Within r2SCAN shifted to the HSE06 gap, NaAlSi<sub>2</sub>O<sub>6</sub> jadeite is found to have a static refractive index n(0) of 1.62, a high-frequency relative permittivity of 2.64, a real part of the complex refractive index at 589 nm of 1.63, an optical anisotropy Δn in the long-wavelength limit of 0.010, a birefringence value (Δn) at λ = 589 nm of 0.011 and an Abbe number of 87. In the lab, it shows a refractive index of 1.65 (jadeite, at 589 nm, mean of highest and lowest indices) and a size of the birefringence of 0.02 (jadeite, single crystal, at 589 nm).
PbCu(CO3)2 [P-1] was studied in r2SCAN shifted to the HSE06 gap, where its static refractive index n(0) equals 1.87, its high-frequency relative permittivity equals 3.51, its real part of the complex refractive index at 589 nm equals 1.92, its optical anisotropy Δn in the long-wavelength limit equals 0.254, its birefringence value (Δn) at λ = 589 nm equals 0.284 and its Abbe number equals 25.
Zn2Fe7O12 [I41/amd] was studied in r2SCAN+U shifted to the HSE06 gap, where its static refractive index n(0) equals 2.19, its high-frequency relative permittivity equals 4.81, its real part of the complex refractive index at 589 nm equals 2.32, its optical anisotropy Δn in the long-wavelength limit equals 0.002, its birefringence value (Δn) at λ = 589 nm equals 0.001 and its direct absorption edge (α = 1 μm⁻¹) equals 2.84 eV.
AuNpCl6 [P-1] was studied in r2SCAN+rVV10 shifted to the HSE06 gap, where its static refractive index n(0) equals 2.11, its high-frequency relative permittivity equals 4.44, its real part of the complex refractive index at 589 nm equals 2.37, its optical anisotropy Δn in the long-wavelength limit equals 0.244, its birefringence value (Δn) at λ = 589 nm equals 0.477 and its direct absorption edge (α = 1 μm⁻¹) equals 1.98 eV.
Within r2SCAN shifted to the HSE06 gap, Ga<sub>2</sub>O<sub>3</sub> [No. 148] is found to have a static refractive index n(0) of 1.89, a high-frequency relative permittivity of 3.58, a real part of the complex refractive index at 589 nm of 1.92, an optical anisotropy Δn in the long-wavelength limit of 0.046, a birefringence value (Δn) at λ = 589 nm of 0.048 and an Abbe number of 48. In the lab, Ga2O3 (C2/m) shows a refractive index of 1.93. In the lab, Ga2O3 (β, C2/m) shows an electronic permittivity of 3.57.
orthorhombic CsLaMgTe3 [Cmcm, No. 63] was studied in r2SCAN+rVV10 shifted to the HSE06 gap, where its static refractive index n(0) equals 2.37, its high-frequency relative permittivity equals 5.63, its real part of the complex refractive index at 589 nm equals 2.60, its optical anisotropy Δn in the long-wavelength limit equals 0.117, its birefringence value (Δn) at λ = 589 nm equals 0.194 and its direct absorption edge (α = 1 μm⁻¹) equals 2.67 eV.
Within r2SCAN shifted to the HSE06 gap+SOC, SrAgBiS<sub>3</sub> [No. 11] is found to have a static refractive index n(0) of 2.87, a high-frequency relative permittivity of 8.25, a real part of the complex refractive index at 589 nm of 3.34, an optical anisotropy Δn in the long-wavelength limit of 0.101, a birefringence value (Δn) at λ = 589 nm of 0.193 and a direct absorption edge (α = 1 μm⁻¹) of 1.82 eV.
Within r2SCAN shifted to the HSE06 gap, Ag<sub>2</sub>Al<sub>2</sub>GeS<sub>6</sub> [No. 12] is found to have a static refractive index n(0) of 2.53, a high-frequency relative permittivity of 6.39, a real part of the complex refractive index at 589 nm of 2.70, an optical anisotropy Δn in the long-wavelength limit of 0.064, a birefringence value (Δn) at λ = 589 nm of 0.055 and a direct absorption edge (α = 1 μm⁻¹) of 2.48 eV.